diamond cubic Si (Fd-3m), interstitial Y, charge +2, spin 1/2, about C3v symmetry, nucleus: Si with 4 Si at 2.31 to 2.54 Å and 1 Y at 2.55 Å, 2.55 Å from the atom with the most spin / HSE06 (remark: the isotropic part lacks core polarization) / isotropic ²⁹Si hyperfine coupling a -102 MHz / axial ²⁹Si hyperfine coupling b (A∥ = a + 2b) -4.13 MHz
4H-SiC (P6_3mc, hexagonal), B-on-C substitution, 4H polytype, charge +1, spin 1, on the quasi-cubic site of C, about Cs symmetry, nucleus: Si with 3 C at 1.86 to 1.89 Å and 1 B at 2.01 Å, 2.01 Å from the atom with the most spin, mean of 2 alike / HSE06 (remark: the ground state is unsure; the isotropic part lacks core polarization) / isotropic ²⁹Si hyperfine coupling a 6.63 MHz / axial ²⁹Si hyperfine coupling b (A∥ = a + 2b) -9.54 MHz